Simulation summary

Calculations on SrRhSn (No. 129) with MS-PBEl (remark: doubtful: it includes the strain energy of another functional's geometry) yield a formation energy of -0.63 eV per atom.

Calculations on AgCu6 (No. 71) with GGA-PBEsol yield a formation energy of 0.05 eV per atom.

Calculations on Pb8Se3TeS4 (Pm) with LDA (remark: doubtful: it includes the strain energy of another functional's geometry) yield a formation energy of -0.50 eV per atom.

With r²SCAN, we obtain for ScRhGe (No. 189) a formation energy of -1.07 eV per atom.

Calculations on a sheet of GeSbTe3 (R3m) (1 layer) with PET-MAD-S 1.6 (machine-learned potential) (remark: doubtful: it includes the strain energy of another functional's geometry) yield a formation energy of -0.05 eV per atom.

With LDA, we obtain for ordered KInI0.5Br2.5 (No. 1) (remark: doubtful: it includes the strain energy of another functional's geometry) a formation energy of -1.45 eV per atom.

Calculations on Hf4ZrCo5 (P4/mmm) with GGA-PBEsol yield a formation energy of -0.37 eV per atom.

With PET-OMat-S (machine-learned potential), we obtain for MgYRh2SnSi (No. 12) a formation energy of -0.78 eV per atom.

Calculations on RbVN2 (Fd-3m) with vdW-DF3-opt1 yield a formation energy of -0.99 eV per atom.

With r²SCAN, we obtain for Sr6TiMnSn2O14 (No. 38) a formation energy of -2.80 eV per atom.

Calculations on MoPt2 (Immm) with LDA (remark: doubtful: it includes the strain energy of another functional's geometry) yield a formation energy of -0.40 eV per atom.

With PET-OMAD-S (machine-learned potential), we obtain for ordered Cd0.75Mg0.125Zn0.125S0.75Se0.25 (No. 42) a formation energy of -0.73 eV per atom.

With r²SCAN, we obtain for Rb2LiAlH6 (No. 225) a formation energy of -0.33 eV per atom.

Calculations on Y6LaSbO12 (No. 148) with LAK (remark: doubtful: it includes the strain energy of another functional's geometry) yield a formation energy of -3.49 eV per atom.

With WC, we obtain for Rb2KV3Cl18 (No. 44) (remark: doubtful: it includes the strain energy of another functional's geometry) a formation energy of -1.46 eV per atom.

Calculations on Pt3TeS2Se3 (No. 8) with r2SCAN+D3(BJ) yield a formation energy of -0.44 eV per atom.

With GGA-PBEsol, we obtain for ordered Cu2HgSi0.5Ge0.5S2Se2 (No. 1) a formation energy of -0.33 eV per atom.

Calculations on FeCo2B (No. 33) with SCAN+rVV10 (remark: doubtful: it includes the strain energy of another functional's geometry) yield a formation energy of -0.17 eV per atom.

Calculations on ScInLa2Se6 (No. 6) with SCAN (remark: doubtful: it includes the strain energy of another functional's geometry) yield a formation energy of -1.70 eV per atom.

Calculations on an isolated sheet of NiSe (No. 164) (1L nanosheet) with r2SCAN+rVV10 yield a formation energy of -0.20 eV per atom.

With r²SCAN, we obtain for Fr2Te3 (No. 36) a formation energy of -0.87 eV per atom.

Calculations on ordered Mg0.2Hg0.8S0.2Te0.8 (No. 44) with PET-OMat-S (machine-learned potential) yield a formation energy of -0.33 eV per atom.

Calculations on ordered Zn0.5Hg0.5Se (No. 8) with r2SCAN+SOC yield a formation energy of -0.54 eV per atom.

With MACE-MPA-0 (machine-learned potential), we obtain for La6PSb5 (No. 12) a formation energy of -1.31 eV per atom.